- amorphous phase of In-Ga-Zn-O with 1:4:1 cation stoichiometry, O atom (bonded to 2 In and 1 Ga; 3.32 Å from the defect) at an O vacancy (charge 0; the missing O was bonded to 1 In and 2 Ga; nearest metals In at 1.2 Å, Ga at 1.6 Å, Ga at 3.2 Å, Ga at 3.3 Å and Ga at 3.4 Å): DFT (r2SCAN) (remark: not checked against measurements; a learned potential made the glass; includes a lasting rearrangement of the glass; with the core hole its sign may differ) initial-state O 1s binding-energy shift (relative to its element's mean in the defect-free film) -0.12 eV, initial-state O 1s binding-energy shift (relative to the same atom without the defect) 0.01 eV
- 4H-SiC (P63mc), Mg on Si's site next to P on C's site, 4H polytype, charge +1, spin 1, on the quasi-cubic site of C and the quasi-cubic site of Si, about Cs symmetry, nucleus: Si with 4 C at 1.86 to 1.92 Å, 1.89 Å from the atom with the most spin, mean of 2 alike: r2SCAN on HSE06 geometries net spin on the atom (in its Voronoi cell) 0.009 electrons
- Rh at the Σ19 (116)[1-10] symmetric tilt grain boundary in bcc Mo, one solute atom per 0.61 nm²: DFT (r2SCAN) (remark: only its sign was checked against measurements) Rice-Wang change in the work of separation per solute atom (negative if embrittling) (solute left where the cleavage finds it) 0.06 eV, change in the work of separation per area (solute left where the cleavage finds it) 0.02 J/m²
- pristine β-Si3N4(10-10), surface N atom (bonded to 3 Si; 2.0 Å below the adsorbate-free surface's top heavy atom; N-Si 1.72 to 1.75 Å) beside reacted SiH4 (split into SiH3 (on N) and H (on Si)), coverage = 0.76/nm2: PBEsol ΔSCF on r2SCAN+rVV10 geometries (remark: its lab check passed, but had no case like this; other products may be lower) core-level N 1s binding energy (from the vacuum level of the adsorbate-free surface, calibrated to one measured line) 402.93 eV, core-level N 1s binding-energy shift (relative to the substrate's own line) -0.73 eV